With rVV10, we obtain for Ge2Si5C5 in #8 (+2.25% shear strain between [010] and [100]) a N(E) within ~0.4 eV of EF of 0.140 states/eV per atom, a strain energy of 0.089 meV per atom and a shear stress component of 0.067 GPa.

With r2SCAN+D3(BJ)-ATM+SOC, we obtain for IrO2 in #205 (+2% biaxial strain in the (111) plane) (remark: doubtful) a N(E) within ~0.4 eV of EF of 0.587 states/eV per atom.